Simulation summary

Within SevenNet-0 (machine-learned potential), monoclinic AuAsO₄ [C2/c] is found to have a formation enthalpy of -0.74 eV/atom.
Within vdW-DF-cx, tetragonal tungsten vanadium silicide W₂VSi₂ [P4/mbm] (remark: doubtful: it includes the strain energy of another functional's geometry) is found to have a formation enthalpy of -0.14 eV/atom.
Within MACE-MPA-0 (machine-learned potential), RbBa2TaO5 [Immm] is found to have a formation enthalpy of -2.79 eV/atom.
LiScRhAs [F-43m] was studied in MS2, where its mh* (harmonic average over directions) equals 0.290 m_e.
Within PET-OMAD-S (machine-learned potential), Li3AlP2 [Ibam] is found to have a mean atomic volume of 16.0 A^3/atom.
Within PET-OMAD-S (machine-learned potential), NaSnH [Ama2] (remark: without LO-TO splitting) is found to have a highest-frequency Γ mode without LO–TO splitting of 1289 cm⁻¹.
tetragonal intermetallic Au₂CuAl [P4/mmm] was studied in r2SCAN-L, where its DOS within ~0.2 eV of EF equals 0.267 states/eV per atom and its mean Fermi speed equals 11.10 10⁵ m/s.
Within optPBE-vdW, tetragonal intermetallic Cu₈Al [I4/mmm] is found to have a mean atomic volume of 12.4 A^3/atom.